a-HfO2 (6.7 OH/nm²), surface O atom (bonded to 2 Hf, and to Hf of the adsorbate; 1.5 Å below the adsorbate-free surface's top heavy atom) beside the adsorbed product of the step O-H* + O-Hf(C5H5)(NMe2)2* → (O)2Hf(C5H5)(NMe2)* + HNMe2 (earlier: HfCp(NMe2)3 binds at O-H and loses NMe2 as HNMe2), at a coverage of 0.84/nm² / PBEsol ΔSCF on r²SCAN+rVV10 geometries (remark: its lab check passed, but had no case like this; one small patch, and a learned potential made the glass; the product may have lower forms) / O 1s binding energy (referenced to the vacuum level of the adsorbate-free surface, calibrated to one measured line): 534.71 eV / O 1s core-level shift with respect to the substrate line: 0.20 eV